DFT results

CHGNet 0.3.0 (machine-learned potential) run on 4H-Ge (space group P63/mmc), +3% biaxial strain in the (0001) plane finished: energy relative to the unstrained cell = 3.027 meV/atom, mean in-plane stress, positive in tension = 0.911 GPa
SevenNet-l3i5 (machine-learned potential) run on InGaAlAs3 (space group No. 8), +0.5% [001] uniaxial strain finished: energy relative to the unstrained cell = 0.106 meV/atom, uniaxial stress, positive in tension = 0.266 GPa
r2SCAN run on LaY5Al2O12 (space group Cm), +3.38% shear strain between [001] and [010] finished: energy relative to the unstrained cell = 2.807 meV/atom, shear stress = 1.962 GPa
PBE run on chalcopyrite AgGaS2 (space group No. 122), (001)-plane biaxial strain: +1% finished: energy relative to the unstrained cell = 0.781 meV/atom, mean in-plane stress, positive in tension = 0.590 GPa
PBEsol run on Ba2HfZrO6 (space group No. 225), biaxially strained by -3% in the (001) plane, cell otherwise fixed finished: energy relative to the unstrained cell = 38.85 meV/atom, mean in-plane stress, positive in tension = -15.21 GPa
MACE-MPA-0 (machine-learned potential) run on Ni2PCl (space group No. 115), (001)-plane biaxial strain: +2% finished: energy relative to the unstrained cell = 2.967 meV/atom, mean in-plane stress, positive in tension = 1.441 GPa
PBEsol run on Mg4ZrTiO8 (space group C2/m), +4.5% uniaxial strain along [001], other dimensions held finished: energy relative to the unstrained cell = 20.23 meV/atom, uniaxial stress, positive in tension = 12.69 GPa
MACE-MPA-0 (machine-learned potential) run on RbFe2S3 (space group No. 63), +0.8% [100] uniaxial strain finished: energy relative to the unstrained cell = 0.191 meV/atom, uniaxial stress, positive in tension = 0.344 GPa
WC run on KCdSb (space group No. 129), (001)-plane biaxial strain: +3% (remark: doubtful) finished: energy relative to the unstrained cell = 8.410 meV/atom
PET-OMat-S+D3(BJ) (machine-learned potential) run on In2AlSbAs2 (space group No. 156), (0001)-plane biaxial strain: +1.6% finished: energy relative to the unstrained cell = 4.357 meV/atom, mean in-plane stress, positive in tension = 1.479 GPa
LDA run on PbSnO2 (space group No. 160), (0001)-plane biaxial strain: -1.5% finished: energy relative to the unstrained cell = 3.296 meV/atom, mean in-plane stress, positive in tension = -2.054 GPa
PBE run on SiO2 (space group P6222), +2% biaxial strain in the (10-10) plane, other dimensions held finished: energy relative to the unstrained cell = 10.10 meV/atom, mean in-plane stress, positive in tension = 5.855 GPa
PBEsol run on zinc blende GaAs (space group No. 216), (110)-plane biaxial strain: +2% finished: energy relative to the unstrained cell = 7.950 meV/atom, mean in-plane stress, positive in tension = 2.863 GPa
MACE-MPA-0 (machine-learned potential) run on W2Mo2Ge3Si5 (space group No. 6), under uniaxial strain of +3% in the [010] direction, other dimensions fixed finished: energy relative to the unstrained cell = 18.28 meV/atom, uniaxial stress, positive in tension = 13.14 GPa
SevenNet-0+D3(BJ) (machine-learned potential) run on TaAs (space group No. 109), (001)-plane biaxial strain: -1.5% finished: energy relative to the unstrained cell = 6.027 meV/atom, mean in-plane stress, positive in tension = -3.656 GPa
PBEsol run on ordered InSe0.5S0.5, atomically thin sheet, in-plane εxx = εyy = +1.2% finished: energy relative to the unstrained cell = 1.562 meV/atom, mean in-plane stress, positive in tension = 0.875 N/m
PBEsol run on ZnSiO3 (space group No. 44), (010)-plane biaxial strain: +2% (remark: doubtful) finished: energy relative to the unstrained cell = 10.62 meV/atom
Stillinger-Weber (force field) run on ordered Cd0.6Hg0.4Te (space group No. 160), (100)-plane biaxial strain: -1% finished: energy relative to the unstrained cell = 1.584 meV/atom, mean in-plane stress, positive in tension = -0.758 GPa
PBEsol run on Cd2SSe (space group R3m), -3% biaxial strain in the (0001) plane finished: energy relative to the unstrained cell = 14.72 meV/atom, mean in-plane stress, positive in tension = -2.838 GPa
rev-vdW-DF2 run on HfSnO4 (space group No. 65), +2% [100] uniaxial strain finished: energy relative to the unstrained cell = 4.750 meV/atom, uniaxial stress, positive in tension = 5.953 GPa
SCAN run on LiCaMg2 (space group No. 123), biaxially strained by +3.6% in the (001) plane, cell otherwise fixed (remark: doubtful) finished: energy relative to the unstrained cell = 10.86 meV/atom
rigid-ion Morse (force field) run on diopside (CaMgSi2O6), +1.5% [010] uniaxial strain finished: energy relative to the unstrained cell = 1.017 meV/atom, uniaxial stress, positive in tension = 1.909 GPa
PET-OMat-S (machine-learned potential) run on IrCuAl2 (space group No. 123), biaxially strained by -3% in the (100) plane, cell otherwise fixed finished: energy relative to the unstrained cell = 29.04 meV/atom, mean in-plane stress, positive in tension = -12.41 GPa
r²SCAN+D3(BJ) run on TiSn2S4Se2 (space group No. 156), [1-100]–[0001] shear strain: +2.25% finished: energy relative to the unstrained cell = 0.382 meV/atom, shear stress = 0.238 GPa